First-principles data

gallium zinc oxide (amorphous, 1 Ga per 2 Zn), O atom (bonded to 3 Ga; 2.98 Å from the defect) at an O vacancy (charge +2; the missing O was bonded to 1 Ga and 3 Zn; nearest metals Zn at 2.3 Å, Zn at 2.4 Å, Zn at 2.7 Å, Ga at 3.0 Å and Ga at 3.5 Å); LAK on r2SCAN geometries (remark: such values missed their lab check; a learned potential made the glass); electric quadrupole coupling constant C_Q of the O-17 nucleus 4.72 MHz
single Sc atom on free-standing ML 1T-ZrS2 with a top-bottom S vacancy pair at the shortest possible separation; HSE06+rVV10 on r2SCAN+rVV10 geometries (remark: not checked against measurements; may not be converged; the empty opening is metastable; a trap on the path costs more to leave; the highest hop lies on one face, not in the crossing); energy barrier for passing through the monolayer from the landing site 1.09 eV
zinc-blende GaAs (space group F-43m), Si on Ga's site next to interstitial H, charge +1, spin 1/2, about C3v symmetry, nucleus: As with 1 H at 1.86 Å and 3 Ga at 2.43 Å, with the most spin; DD-PBE0 on HSE06 geometries (remark: this charge is never the stable one; the isotropic part lacks core polarization); Fermi contact hyperfine constant of ⁷⁵As 106 MHz; ⁷⁵As anisotropic hyperfine constant b (A∥ = a + 2b) 179 MHz
the aqueous cleavage of the In-N bond of In(NH2)2(NH3)-NHIn(NH2)2(NH3) (a cluster model of InN) by F⁻, 3 further explicit waters, etchant at 1 mol/L, a path on which the metal first binds the new group; PBE0-D3(BJ)/SMD//B3LYP-D4 (remark: this method missed its lab check; includes the metal's uptake of water; the metal may hold too few waters; forms with a further bridge, which can be much lower, were left out); free energy of the pre-reaction complex with respect to the isolated reactants at 25 °C -90.0 kJ/mol; ΔG of TS1 for In-F bond formation at 25 °C with respect to the separate reactants -47.5 kJ/mol; Gibbs free energy of the intermediate (bond intact, new non-water ligand on the metal) relative to the separated reactants at 25 °C -66.0 kJ/mol; ΔG of TS2 vs. separated reactants (In–N cleavage, 25 °C) -37.1 kJ/mol; ΔG of the product complex vs. separated reactants (25 °C) -58.2 kJ/mol
initially bare monoclinic HfO2(-111), then modified (O replaced by 2 Br: 0.8 per nm²), recoil ejection of HfBr2 from the surface, kick along the outward normal to the group HfBr2 as a whole with ligands that it shared with its neighbours, which has 5 Hf-O and 3 Br-Hf bonds to the surface and whose Hf lies 1.98 Å below the highest atom, 1.31 nm² cell at 0 K; RPBE on r2SCAN geometries (remark: not checked against measurements); neutral HfBr2 removal energy at frozen geometry 16.42 eV
Co(iPr-dad)2 adsorbed on Co/Si-terminated CoSi(100) precovered with 10.2 H per nm², 1.56 nm² cell, iPr-dad: 1,4-diisopropyl-1,4-diazabutadiene; rev-vdW-DF2 (remark: this method missed its lab check on clean surfaces); adsorption energy, with more negative values meaning stronger binding -1.31 eV
reaction Si2H6* → 2 SiH3* on Ni-terminated δ-Ni2Si(100) (axes b < a < c) precovered with 2.9 CH2CHCH2 per nm², in-plane cell area 1.05 nm²; RPBE//rev-vdW-DF2 (remark: not checked against measurements; the layer rearranges into a higher form than its reference, and a lower one may exist; it may split as it lands); reaction energy relative to isolated adsorbed species, without coadsorbate interactions -0.28 eV
tetragonal TaTiN2 (space group I4_1/amd), F at a vacancy trap on the N sublattice, F surrounded by 3 Ta + 3 Ti + 12 N, incl. vacancy formation, μ_F from gaseous F2, μ_N of the removed atom from elemental N; DFT-r2SCAN (remark: not checked against measurements; the real crystal is probably full of vacancies, unlike this ideal one); solution energy without ZPE correction -0.38 eV; heat of solution with zero-point correction -0.38 eV
amorphous SiO2 with 4.1 F per nm², etch step (*O)3SiF + Cl(g) → (*O)2SiClF + *O• (Cl• breaking the Si-O back bond, from the Si side), at a site where one Si atom starts bonded to F at 1.56, O at 1.61, O at 1.62, O at 1.63 Å, 1.45 nm² cell; r2SCAN+rVV10 (remark: one patch of a glass that a learned potential made; one site of one small amorphous model; the surface is metastable, as it has a lower form); TS Bader partial charge on the reacting Si atom 3.31 e; TS Bader partial charge on the reacting O atom -1.20 e; TS Bader partial charge on the reacting Cl atom -0.43 e
gaseous SnMe3(O2CH), name: (formato)trimethyltin; G0W0@ωB97X-D3(BJ)//ωB97X-D3(BJ) (remark: not checked against measurements); negative of the energy of occupied level 8 relative to vacuum, counted from the highest, degenerate levels grouped 14.9 eV; negative of the energy of occupied level 9 relative to vacuum, counted from the highest, degenerate levels grouped 15.0 eV; negative of the energy of occupied level 10 relative to vacuum, counted from the highest, degenerate levels grouped 16.1 eV; negative of the energy of occupied level 11 relative to vacuum, counted from the highest, degenerate levels grouped 16.8 eV; negative of the energy of occupied level 12 relative to vacuum, counted from the highest, degenerate levels grouped 20.1 eV; negative of the energy of occupied level 13 relative to vacuum, counted from the highest, degenerate levels grouped 22.2 eV
pristine a-Al2O3 after substitution of S for 2.7 O/nm², reaction O(surface) + 1/2 S2(g) → S(surface) + 1/2 O2(g), surface area of 1.11 nm² per cell; r2SCAN+rVV10 (remark: not checked against measurements; a rebuilt layer, which a real surface needn't reach; one patch of a glass that a learned potential made); average reaction energy from zero to this coverage 1.99 eV
bare β-Si3N4 (0001) surface, C atom (in C12H9Co2O6; bonded to O and Co; C-O 1.23 Å, C-Co 1.66 Å) of reacted dicobalt hexacarbonyl tert-butylacetylene (split into C12H9Co2O6 (on N and Si) and H (on N)), surface coverage 0.67 nm⁻²; r2SCAN ΔSCF on r2SCAN+rVV10 geometries (remark: not checked against measurements; the surface is metastable, as it has a lower form; other products may be lower); initial-state part of the C 1s shift (relative to C bonded to O and Co in gaseous CCTBA, a mean over 6 such atoms) 0.82 eV